TaRhGe in Pnma | DFT-PBEsol | magnetic moment per atom: 0.00 μ_B/atom
Al1 C1 N1 Si1 in P3m1, trigonal | hybrid DFT (HSE06) | magnetic moment per atom: 0.00 μ_B/atom
tetravanadium heptoxide in R3m, rhombohedral | DFT-PBE | magnetic moment per atom: 0.55 μ_B/atom
Rb3Tl3Cr2Se6 in P-62m | DFT-PBE | magnetic moment per atom: 0.00 μ_B/atom